PdPt<sub>3</sub>Ni<sub>6</sub> in Pm, #6 was studied in HISS (remark: doubtful: it includes the strain energy of another functional's geometry), where its energy of mixing from Pt2Ni3 and Pd2Ni3 in the Pm structure equals -4.169 meV/atom.

PdPtNi<sub>3</sub> in Pm, #6 was studied in MS1 (remark: doubtful: it includes the strain energy of another functional's geometry), where its energy of mixing from Pt2Ni3 and Pd2Ni3 in the Pm structure equals 3.026 meV/atom.